Computed values

According to r²SCAN, CoAs2 (space group P21/c) (at 300 K) has a frequency below which heat is carried (50%) of 94 cm-1 and a frequency below which heat is carried (90%) of 207 cm-1.
According to r2SCAN+rVV10, HgZnTe2 (space group I-42d) (absolute temperature 300 K) has a frequency below which heat is carried (50%) of 17 cm-1 and a frequency below which heat is carried (90%) of 74 cm-1.
At the r²SCAN level, sodium lutetium sulfide (space group R-3m) (absolute temperature 600 K) shows a frequency below which heat is carried (50%) of 66 cm-1 and a frequency below which heat is carried (90%) of 134 cm-1.
According to r2SCAN+U, PbNi(SeO3)2 (space group Cmc21) (absolute temperature 300 K) has a frequency below which heat is carried (50%) of 44 cm-1 and a frequency below which heat is carried (90%) of 224 cm-1.
At the r²SCAN level, barium calcium tungstate (space group C2/m) (absolute temperature 300 K) shows a frequency below which heat is carried (50%) of 113 cm-1 and a frequency below which heat is carried (90%) of 372 cm-1.
According to r²SCAN, V5Si3 (space group I4/mcm) (at 300 K) has a frequency below which heat is carried (50%) of 120 cm-1 and a frequency below which heat is carried (90%) of 249 cm-1.
At the r2SCAN+U level, MoO2Te (space group P-1) (absolute temperature 300 K) shows a frequency below which heat is carried (50%) of 78 cm-1 and a frequency below which heat is carried (90%) of 211 cm-1.
According to r²SCAN, NiSi3P4 (space group I-42m) (at 300 K) has a frequency below which heat is carried (50%) of 82 cm-1 and a frequency below which heat is carried (90%) of 183 cm-1.
At the r2SCAN+U level, Cu2CoO3 (space group Pmmn) (absolute temperature 600 K) shows a frequency below which heat is carried (50%) of 67 cm-1 and a frequency below which heat is carried (90%) of 238 cm-1.
According to r2SCAN+U, Cs4Mn2PdF12 (space group I41/amd) (absolute temperature 300 K) has a frequency below which heat is carried (50%) of 30 cm-1 and a frequency below which heat is carried (90%) of 153 cm-1.
At the r2SCAN+U level, MgZnMnO4 (space group Imma) (absolute temperature 300 K) shows a frequency below which heat is carried (50%) of 80 cm-1 and a frequency below which heat is carried (90%) of 246 cm-1.
According to r²SCAN, tetragonal magnesium cobalt hydride (absolute temperature 300 K) has a frequency below which heat is carried (50%) of 111 cm-1 and a frequency below which heat is carried (90%) of 203 cm-1.
At the r²SCAN level, cubic copper nitride (absolute temperature 300 K) shows a frequency below which heat is carried (50%) of 96 cm-1 and a frequency below which heat is carried (90%) of 268 cm-1.
At the r²SCAN level, hexagonal YGaO3 (space group P63cm) (absolute temperature 600 K) shows a frequency below which heat is carried (50%) of 66 cm-1 and a frequency below which heat is carried (90%) of 154 cm-1.
According to r2SCAN+U, BaNiCr2O8 (space group R-3) (absolute temperature 600 K) has a frequency below which heat is carried (50%) of 52 cm-1 and a frequency below which heat is carried (90%) of 210 cm-1.
According to r2SCAN+rVV10, Ba3Sc2Bi4 (space group C2/m) (absolute temperature 300 K) has a frequency below which heat is carried (50%) of 32 cm-1 and a frequency below which heat is carried (90%) of 91 cm-1.